Computed values

r²SCAN+rVV10 gives a neutral tin self-interstitial in HfSn₃S₆Se₂ (P3m1, no. 156) (36-atom host supercell) (remark: doubtful: the moment doesn't fit the electron count, so bands are partly filled on this k-mesh) a total spin magnetic moment of the cell of 0.584 μ_B and a maximum local spin moment of 0.041 μ_B.
PBEsol+D3 predicts that a neutral In vacancy in InAl2BN4 (P-42m) (32-atom cell) has a total spin magnetic moment of the cell of 3 μ_B and a maximum local spin moment of 0.548 μ_B.
r²SCAN+rVV10 gives a copper substitutional on nickel in calcium nickel nitride (P4₂/mmc, no. 131) (1 in every 8 substituted) (remark: doubtful) a total spin magnetic moment of the cell of 3.263 μ_B.
GGA-PBEsol gives a phosphorus substitutional on carbon in YMnC₂ (P6₃/mmc, no. 194) (1 in every 16 substituted) (remark: doubtful) a total spin magnetic moment of the cell of 12.9 μ_B.
BEEF-vdW predicts that a tantalum substitutional on titanium in HfTi₂Pt₄Sb₄ (I4̄2m, no. 121) (1 in every 8 substituted) (remark: doubtful) has a total spin magnetic moment of the cell of 0.464 μ_B and a maximum local spin moment of 0.110 μ_B.
LDA predicts that an iron substitutional on mercury in orthorhombic mercuric oxide (1 in every 16 substituted) (remark: doubtful: the moment doesn't fit the electron count, so bands are partly filled on this k-mesh) has a total spin magnetic moment of the cell of 4.798 μ_B and a maximum local spin moment of 3.914 μ_B.
rev-vdW-DF2 predicts that a neutral rhodium-on-gallium antisite in LiRh₄GaO₈ (F4̄3m, no. 216) (56-atom host supercell) has a total spin magnetic moment of the cell of 2 μ_B and a maximum local spin moment of 1.430 μ_B.
PBEsol+U predicts that a nickel substitutional on tellurium in tellurium dioxide (P2₁2₁2₁, no. 19) (with 25% nickel) has a total spin magnetic moment of the cell of 2 μ_B and a maximum local spin moment of 1.794 μ_B.
r²SCAN gives a neutral gadolinium self-interstitial in gadolinium sesquichloride (C2/m, no. 12) (30-atom host supercell) a total spin magnetic moment of the cell of 94 μ_B and a maximum local spin moment of 7.538 μ_B.
rVV10 gives a neutral bromine vacancy in HfBr₂I₂ (P2/c, no. 13) (30-atom host supercell) (remark: doubtful: it relaxed to a cell whose proportions differ from the given one's by over 8%) a total spin magnetic moment of the cell of 1 μ_B and a maximum local spin moment of 0.252 μ_B.
WC predicts that F substituting for O (site 5 of 12) in RbHSeO4 (P1) (4.17% F) has a total spin magnetic moment of the cell of 1 μ_B and a maximum local spin moment of 0.262 μ_B.
GGA-PBEsol predicts that a neutral gallium vacancy (site 1 of 2) in ScGa₃Al₂N₆ (P4̄m2, no. 115) (48-atom host supercell) (remark: doubtful: the cell, or its vacuum, may be too small for this result) has a total spin magnetic moment of the cell of 1 μ_B and a maximum local spin moment of 0.366 μ_B.
r²SCAN predicts that a neutral nitrogen self-interstitial in ScIn₆GaN₈ (Pm, no. 6) (32-atom host supercell) has a total spin magnetic moment of the cell of 1 μ_B and a maximum local spin moment of 0.312 μ_B.
r²SCAN+D3(BJ) gives a neutral Ca vacancy (4-fold site) in Ca3NbN3 (Cmcm) (28-atom cell) (remark: doubtful: the moment doesn't fit the electron count, so bands are partly filled on this k-mesh) a total spin magnetic moment of the cell of 0.667 μ_B and a maximum local spin moment of 0.078 μ_B.
r²SCAN+rVV10 gives an oxygen substitutional on nitrogen in Ca₂NiN₂ (I4/mmm, no. 139) (1 in every 12 substituted) a total spin magnetic moment of the cell of 1 μ_B and a maximum local spin moment of 1.120 μ_B.
r²SCAN predicts that Co₂₅Pb₂ (R3̄m, no. 166) (two solute atoms far from each other) (remark: doubtful) has a total spin magnetic moment of the cell of 45.28 μ_B and a defect pairing energy (negative when pairing is favourable) of -0.112 eV.
LDA predicts that K substituting for Ti in TiO2-II (Pbcn) (1 in 8) (remark: doubtful: the moment doesn't fit the electron count, so bands are partly filled on this k-mesh) has a total spin magnetic moment of the cell of 1.762 μ_B and a maximum local spin moment of 0.579 μ_B.
r²SCAN predicts that a neutral silicon self-interstitial in SnSi₉ (I4̄, no. 82) (30-atom host supercell) (remark: doubtful: the moment doesn't fit the electron count, so bands are partly filled on this k-mesh) has a total spin magnetic moment of the cell of 0.559 μ_B and a maximum local spin moment of 0.061 μ_B.
SOGGA11 predicts that a manganese substitutional on molybdenum (site 2 of 2) in beta-magnesium molybdate (1 in every 4 substituted) has a total spin magnetic moment of the cell of 1 μ_B and a maximum local spin moment of 0.726 μ_B.
r²SCAN gives Bi substituting for Sn in MgSnP2O8 (C2/m) (1 in 4) a total spin magnetic moment of the cell of 1 μ_B and a maximum local spin moment of 0.146 μ_B.
mBEEF predicts that a rhodium substitutional on zinc (site 2 of 2) in 4H-zinc sulfide (1 in every 16 substituted) has a total spin magnetic moment of the cell of 3 μ_B and a maximum local spin moment of 1.861 μ_B.
N12 predicts that a bromine substitutional on iodine (site 2 of 4) in molybdenum triiodide (Pmmn, no. 59) (1 in every 24 substituted) has a total spin magnetic moment of the cell of 0.000 μ_B and a maximum local spin moment of 1.811 μ_B.
rSCAN predicts that a carbon substitutional on oxygen in gamma-nickel orthosilicate (with 12.5% carbon) has a total spin magnetic moment of the cell of 6 μ_B and a maximum local spin moment of 1.666 μ_B.
BEEF-vdW predicts that a phosphorus substitutional on oxygen (1-fold site) in selenium dioxide (P2₁2₁2₁, no. 19) (1 in every 16 substituted) has a total spin magnetic moment of the cell of 1 μ_B and a maximum local spin moment of 0.385 μ_B.
r²SCAN+rVV10 gives an antimony substitutional on sulfur in rocksalt lead sulfide (with 12.5% antimony) (remark: doubtful) a total spin magnetic moment of the cell of 0.184 μ_B and a maximum local spin moment of 0.052 μ_B.
r²SCAN gives a neutral Zn vacancy (site 1 of 2) in Rb2Zn3O4 (C2/c) (36-atom cell) a total spin magnetic moment of the cell of 1.971 μ_B and a maximum local spin moment of 0.215 μ_B.
PBEsol+D3(BJ) gives a neutral Li vacancy in Cs2LiPO4 (Cmc21) (32-atom cell) a total spin magnetic moment of the cell of 1 μ_B and a maximum local spin moment of 0.183 μ_B.
r²SCAN+rVV10 gives a neutral nickel vacancy (site 1 of 3) in CrRh₂Ni₅ (Pbam, no. 55) (32-atom host supercell) (remark: doubtful: the cells may be in different spin or electronic states, so their differences needn't come from the stated change) a total spin magnetic moment of the cell of 19.06 μ_B.
r²SCAN+rVV10 gives a neutral zinc vacancy (site 1 of 2) in CdZn₃O₄ (R3̄m, no. 166) (32-atom host supercell) a total spin magnetic moment of the cell of 2 μ_B and a maximum local spin moment of 0.168 μ_B.
r²SCAN+rVV10 predicts that a carbon substitutional on oxygen (next to 1 Al and 1 Si) in sillimanite (Al₂SiO₅) (1 in every 20 substituted) has a total spin magnetic moment of the cell of 2 μ_B and a maximum local spin moment of 0.827 μ_B.
r²SCAN predicts that a neutral Ta vacancy in Ca2LaTaN4 (Pmn21) (32-atom cell) has a total spin magnetic moment of the cell of 5 μ_B and a maximum local spin moment of 0.813 μ_B.
AK13 gives a cobalt substitutional on tin in rocksalt tin selenide (with 3.7% cobalt) (remark: doubtful: the moment doesn't fit the electron count, so bands are partly filled on this k-mesh) a total spin magnetic moment of the cell of 1.998 μ_B and a maximum local spin moment of 1.889 μ_B.